H interstitial close to the Si(001)/SiO2 interface, 0.6 Å into amorphous SiO2 from interface 1, bonded to 2 Si at charge +1 and to 1 Si at charge -1, EF at the Si VBM, H2 molecule reference by hybrid DFT (HSE06) (remark: one site in one model; not checked against measurements) → ΔEf, charge state -1 2.12 eV
CH2 adsorbed on Ru(10-15) precovered with 7.4 CH3 per nm², 1.35 nm² cell by RPBE//rev-vdW-DF2 (remark: the same calculation in rev-vdW-DF2 missed its lab check on clean surfaces) → formation energy relative to CH4(g) and H2(g) 1.65 eV, weakening of adsorption relative to the clean surface (positive if weaker) 0.80 eV
CH2OH on Mo(321) with 7.2 preadsorbed Cl atoms per nm², surface cell area 1.11 nm² by optB88-vdW//rev-vdW-DF2 (remark: the same calculation in rev-vdW-DF2 missed its lab check on clean surfaces) → E_f [CH4(g)/H2O(g)/H2(g) reference] 0.89 eV, weakening of adsorption relative to the clean surface (positive if weaker) 0.60 eV
CHCCHCHCO adsorbed on Ir(100) by r2SCAN+rVV10//rev-vdW-DF2 (remark: the same calculation in rev-vdW-DF2 missed its lab check) → E_f [CH4(g)/H2O(g)/H2(g) reference] 4.61 eV
CH3C(CH2)CH2 adspecies on the Al termination of NiAl(100) by RPBE//rev-vdW-DF2 (remark: the same calculation in rev-vdW-DF2 missed its lab check) → formation energy relative to CH4(g) and H2(g) 3.14 eV
CCHCCC* on Al/Ru-terminated RuAl(110) by optB88-vdW//rev-vdW-DF2 (remark: the same calculation in rev-vdW-DF2 missed its lab check) → formation energy relative to CH4(g) and H2(g) 7.12 eV
interstitial C near the interface of SiO2 on the polar faces of 4H-SiC (model 3), 5.4 Å into the 4H-SiC from interface 2, the C face, (000-1), of 4H-SiC against SiO2, bonded to 1 C + 2 Si at charge +2, bonded to 4 Si at charge -2, Fermi level at the VBM of 4H-SiC, against graphite by DFT (r2SCAN) (remark: one site in one model; the defect moves or rebonds away from this site; its depth differs with its charge; not checked against measurements) → ΔEf, charge state -2 11.27 eV